compound & case & method & remark & result \\
\hline
interstitial oxygen in amorphous InGaZnO$_4$ quenched at 270 K/ps & at a site where it rests at charge 0 as a peroxide ion, with O bonded to Zn at 2.00 Å, In at 2.07 Å, Ga at 2.30 Å, and O bonded to Ga at 1.95 Å, In at 2.31 Å, In at 2.56 Å & HSE06 (relaxed in HSE06) & a learned potential made the glass; not checked against measurements, and a related check on crystals missed; one site in one model; includes a lasting rearrangement of the glass & (-/2-) charge transition level below the CBM 1.35 eV; (0/2-) charge transition level above the VBM 1.60 eV; (-/2-) charge transition level above the VBM 1.31 eV \\
Zn and Ta co-doped wurtzite GaN (33.3% and 16.7% of cation sites, respectively) & unstressed, disorder represented by a single Ga$_{24}$Zn$_{16}$Ta$_8$N$_{48}$ quasirandom cell & r2SCAN+rVV10 & - & unit-cell volume per cation site 23.94 Å³; c/a 1.598; mean wurtzite u value 0.3813 \\
two-atom system of uncharged Be and Sr in free space & lowest state found, a positive value means Sr is the positive end of the dipole & scalar-relativistic r2SCAN & - & permanent dipole moment (PDM) at R = 1.4 Å 4.97 D; permanent dipole moment (PDM) at R = 1.5 Å 4.49 D; permanent dipole moment (PDM) at R = 1.6 Å 4.18 D; permanent dipole moment (PDM) at R = 1.8 Å 4.37 D; permanent dipole moment (PDM) at R = 2 Å 5.25 D; permanent dipole moment (PDM) at R = 2.2 Å 6.23 D \\
amorphous Ta$_2$O$_5$ with 4.7 OH/nm² & reaction C4H12NOSi* + H2O → C4H13NOSi + OH* at a full inhibitor layer of bis(dimethylamino)dimethylsilane (bound by SiMe2(NMe2)2 + H* → SiC4H12N* + C2H7N; 3.1 per nm²), at a gas pressure of 10 Pa, in a 1.27 nm² simulation cell & transition-state theory on HSE06-D3(BJ)//r2SCAN+rVV10 & r2SCAN+rVV10 missed its lab check on layers' densities and losses; a lower path may exist; one patch of a glass that a learned potential made; the loss may only thin the layer; the products lie above the transition state; the slab has a lower form & lg(r$_{net}$ / s⁻¹) per site, competing pathways excluded, T = 150 °C -7.8; lg(r$_{net}$ / s⁻¹) per site, competing pathways excluded, T = 250 °C -4.8; lg(r$_{net}$ / s⁻¹) per site, competing pathways excluded, T = 350 °C -2.9; lg(r$_{net}$ / s⁻¹) per site, competing pathways excluded, T = 450 °C -1.7 \\
a bilayer of H-WSTe (Te-W-S from the bottom) on WSe2 in AbA AbA stacking & sites lettered from the bottom, anions in capitals, strained to a common lattice & DFT-LDA & not checked against measurements & energy relative to AbA BcB stacking 60.98 meV per unit cell; vertical separation between the closest atomic planes of neighboring layers 3.987 Å; potential step (top vacuum minus bottom vacuum) -1301.5 mV \\
Nb at the Mo(110)/TiN(111) coincidence interface with Ti-terminated TiN & area per solute 0.98 nm², supercell with 14:13 surface cells, rotation angle 0.8°, in-plane strains in TiN of 0.2% and -2.7% & r2SCAN meta-GGA & not checked against measurements; an idealized interface, with no sites tried inside the TiN & segregation energy at the most stable site, relative to a substitutional site in bulk Mo (negative = favorable segregation) 0.07 eV \\
Cu(100) single-crystal surface & - & r2SCAN+rVV10 & - & work function 4.60 eV \\
gaseous GaCl(NMe2)2 & name: chlorobis(dimethylamido)gallium & ωB97M-V without VV10//ωB97X-D3(BJ) & - & μ 2.51 D \\